Simulation summary

DFT-PBE gives Ta4C5 (space group I4/m) (+2% biaxial strain in the (001) plane, other dimensions held) a density of states within about 0.2 eV of the Fermi level of 0.360 states/eV per atom, an energy relative to the unstrained cell of 15.81 meV/atom and a mean in-plane stress, positive in tension of 9.728 GPa.
DFT-PBE predicts that antiperovskite Cr3GaN has a density of states within about 0.2 eV of the Fermi level of 1.044 states/eV per atom.
DFT (LDA) predicts that W3Ta4 (space group R3m, No. 160) has a density of states within about 0.2 eV of the Fermi level of 0.886 states/eV per atom.
vdW-DF-cx predicts that V2AuGa (space group P4/mmm, No. 123) (remark: doubtful) has a density of states within about 0.2 eV of the Fermi level of 0.863 states/eV per atom and a mean Fermi velocity of 2.591 10⁵ m/s.
WC gives κ-Fe3AlC a density of states within about 0.2 eV of the Fermi level of 0.950 states/eV per atom, a spin polarisation near the Fermi level of -61.41 % and a largest spin moment on one atom of 1.093 μB.
DFT-PBEsol gives FeCoNi2 (space group R3m) (at 3 GPa) a density of states within about 0.2 eV of the Fermi level of 1.196 states/eV per atom, a spin polarisation near the Fermi level of -73.78 % and a largest spin moment on one atom of 2.728 μB.
DFT-PBE predicts that Ta2Ru3Co3 (space group Pmmm, No. 47) has a density of states within about 0.2 eV of the Fermi level of 1.110 states/eV per atom.
PW91 gives Ti (space group P6/mmm, No. 191) (under 3 GPa) a density of states within about 0.2 eV of the Fermi level of 0.980 states/eV per atom.
revTPSS predicts that Sn4Si3C (space group Pm, No. 6) has a density of states within about 0.2 eV of the Fermi level of 0.302 states/eV per atom.
r2SCAN+rVV10 gives Hf2NbN3 (space group P-3m1) a density of states within about 0.2 eV of the Fermi level of 0.301 states/eV per atom.
PBE+D3(BJ) predicts that MoReS4 (space group P-6m2, No. 187) (under 6 GPa) has a density of states within about 0.2 eV of the Fermi level of 0.458 states/eV per atom.
rev-vdW-DF2 gives PdPt3GeSi3 (space group Pm) (on the lattice of PdNi3GeSi3) a density of states within about 0.2 eV of the Fermi level of 0.220 states/eV per atom.
DFT-PBE predicts that ordered VSi0.75Ge0.25 (space group Pmmm, No. 47) has a density of states within about 0.2 eV of the Fermi level of 0.720 states/eV per atom.
DFT (LDA) gives Nb4ZrN5 (space group R-3m) a density of states within about 0.2 eV of the Fermi level of 0.463 states/eV per atom.
DFT-r2SCAN gives Cu5F3Cl2 (space group R-3m, No. 166) (under 3 GPa) a density of states within about 0.2 eV of the Fermi level of 0.417 states/eV per atom.
revPBE predicts that LiZn (space group Pm-3m, No. 221) has a density of states within about 0.2 eV of the Fermi level of 0.306 states/eV per atom and a mean Fermi velocity of 10.88 10⁵ m/s.